{"formula": "BiTaS2 (bismuth tantalum sulfide)", "sg": "#194", "xc": "DFT-r2SCAN", "square root of the Fermi-surface average of v_F² [10⁵ m/s]": 6.97, "a-axis plasma frequency [eV]": 6.07, "unscreened plasma frequency along b [eV]": 6.07, "ħω_p,c [eV]": 3.82}
{"formula": "K2MgTiSi2 (potassium magnesium titanium silicide)", "sg": "#115", "case": "temperature: 300", "xc": "PET-MAD, anharmonic (SCPH), static frequency at 300 K, on a structure that the potential relaxed and DFT didn't", "static frequency of the lowest-lying zone-centre optic mode at room temperature by SCPH with a machine-learning interatomic potential [1/cm]": 106}
{"formula": "Cu2CoAlO4 (copper cobalt aluminum oxide)", "sg": "#164", "case": "(01-12) face, no spin", "xc": "DFT-r2SCAN", "E_surf [J/m²]": 1.75}
{"formula": "Ag3SiTe3", "sg": "R-3", "xc": "r2SCAN+rVV10", "density [g cm⁻³]": 6.27, "decomposition energy ΔEd (compound minus competing phases) [meV atom⁻¹]": 68, "atomisation energy per atom [eV/atom]": 3.12}